| formula | symmetry | system | theory | remark | result | experimental value |
|---|---|---|---|---|---|---|
| Se4 Ti1 W1 | Cmmm | - | HSE | - | theoretical electronic band gap 0.0 eV | - |
| Al5 As3 P1 Sb1 | Imm2 | with the lattice vectors of Ga5PAs3Sb | HSE | doubtful | electron band mass 0.35 m_0 | - |
| Ag1 Al1 Pt1 Ru1 | F-43m | - | LAK | doubtful: the run may have ended in a false, metastable or unconverged electronic or spin state | magnetization M 0.0 μ_B/atom | - |
| La1 O4 Sr1 V1 | Fmm2 | - | GGA-PBEsol | doubtful: it relaxed to a cell whose proportions differ from the given one's by over 8% | magnetization M 0.3 μ_B/atom | - |
| K5AgO2Te | P4/mmm | - | PET-MAD-S 1.6 (machine-learned potential) | - | isotropic shear modulus μ (Hill approximation) 9.93 GPa; Young's modulus (Voigt–Reuss–Hill average) 26.23 GPa; elastic stiffness coefficient c11 44.22 GPa; elastic stiffness coefficient c12 10.27 GPa; elastic stiffness coefficient c13 14.82 GPa; elastic stiffness coefficient c33 53.13 GPa | - |
| Cd1 F6 Hf1 | P4/mmm | -2.25% biaxial strain parallel to (001) | r²SCAN | - | E(ε) − E(0) 16.85 meV/atom; average in-plane stress (tensile positive) -6.006 GPa | - |
| S8 Ta1 W3 | P-6m2 | with the lattice vectors of TaW3Se8 | r2SCAN+rVV10 | doubtful | electronic DOS in a window of about ±0.4 eV centered on the Fermi energy 0.190 states/eV per atom | - |
| Hf1 Ta3 | Fm-3m | - | HSE | - | cell volume per atom 19 Å^3/atom | - |
| Ir3 Mo1 Ti4 | I4/mmm | - | vdW-DF-cx | without LO-TO splitting | highest-frequency Γ mode without LO–TO splitting 354 cm-1 | - |
| Al5PAs4 | Imm2 | - | GGA-PBEsol | without LO-TO splitting | highest-frequency Γ mode without LO–TO splitting 420 cm-1 | - |
| In3GaPAs3 | Cm | - | HSE | - | theoretical minimum direct energy gap 0.672 eV | - |
| C4H12Ag2N4O8Pt | P21/c | at 2 GPa | HSE06+D3 | - | theoretical electronic band gap 2.6 eV | - |
| C1 Zr6 | P-31m | - | HSE | - | cell volume per atom 21 Å^3/atom | - |
| Cu1 Hf1 Ru2 | P4/mmm | at 12 GPa | GGA-PBEsol | - | cell volume per atom 14 Å^3/atom | - |
| S1 Zn1 | P3m1 | - | HSE | - | theoretical minimum direct energy gap 3.280 eV | S1 Zn1 (sphalerite, F-43m): band gap = 3.6 eV |
| Ge1 Rh2 Si1 Sr2 | P4mm | - | PET-OMat-S (machine-learned potential) | - | K0 54 GPa | - |